First-principles data

A (100)-oriented surface of tetragonal PdMg2 (I4/mcm) (6.3 Å thick) was studied in HSE06, where its computed energy band gap equals 0.00 eV.